First-principles data

Within DFT (PBEsol), Mg4Cd2TeSe5 (P1) (+1% strain applied along the [001] axis) is found to have a longest Mg bond length in the first coordination shell of 2.761 Å and an average strain perpendicular to the loading direction of -0.354 %.

KMgCuSe2 (P2/c) (at 2 GPa) was studied in r2SCAN meta-GGA, where its longest Mg bond length in the first coordination shell equals 2.577 Å and its volumetric strain equals -8.605 %.

Mg3Zn3S2Te3Se (Cm) (-1% strain applied along the [010] axis) was studied in r2SCAN meta-GGA, where its longest Mg bond length in the first coordination shell equals 2.787 Å and its average strain perpendicular to the loading direction equals 0.303 %.

Within r2SCAN meta-GGA, ordered Mg0.75Zn0.25O (Pmm2) (under 8 GPa pressure) is found to have a longest Mg bond length in the first coordination shell of 2.076 Å and a volumetric strain of -4.826 %.